## GaGe₂SbSe₅ in P3m1
r²SCAN+rVV10 results
calculated band gap: 0.00 eV

## TiMoPtAl in Pmmm
EAM (force field) results
remark: doubtful: it relaxed to a cell whose proportions differ from the given one's by over 8%
volume: 16.2 Å³ per atom

## TiHf₂NbC₂ in Pm
PBEsol results
resistivity at 300 K: 27.9 μΩ cm

## Zr₄GaN₂S in P-6m2
r2SCAN results
resistivity from phonons at 300 K (in the basal plane): 27.66 μΩ cm
resistivity from phonons at 300 K (along c): 104.1 μΩ cm
electron-phonon coupling constant λ: 0.504
electrons' mean free path at 300 K: 4.907 nm

## TiRh4Zn2Ge in P4/mmm
HSE06 results
calculated band gap: 0.00 eV

## SnSi₄C in Imm2, at 8 gigapascals
HISS results
density of states within about 0.2 eV of the Fermi level: 0.034 states/eV per atom

## TaWS₂Se₂ in P3m1, under biaxial strain of +2% in the (0001) plane
r²SCAN+D3(BJ) results
lattice constant a: 3.375 Å
lattice constant c: 12.57 Å
density: 7.862 g/cm³
mean distance to the nearest neighbour: 2.492 Å
shortest distance from Se to its first shell of neighbours: 2.554 Å
longest distance from Se to its first shell of neighbours: 2.590 Å

## Pb₄HgSTe₄ in R3m
PBEsol results
remark: doubtful: the cell is unstable against strain in DFT
elastic constant C11: 54.65 GPa
elastic constant C12: 56.38 GPa
elastic constant C13: 39.80 GPa
elastic constant C33: 64.77 GPa
elastic constant C44: -23.69 GPa

## VZn2Al in C2/m
HSE06 results
calculated band gap: 0.00 eV

## Na2OsZnC6N6 in Fm-3m
r2SCAN results
volume: 18.6 Å³ per atom

## Ru2AlSi in Fm-3m, -0.5% uniaxial strain along [110]
PET-OMat-S (machine-learned potential) results
lowest optical phonon at the zone centre (negative if imaginary): 186.1 cm⁻¹

## Rb₂NaLiSe₂ in P-4m2, in the Cs₂NaLiSe₂ lattice
HSE06 results
calculated smallest direct gap: 2.955 eV